First-principles data

[WC] orthorhombic PtCd2O4 (Cmmm, No. 65) (remark: doubtful): hole effective mass (harmonic mean over directions) = 0.963 mₑ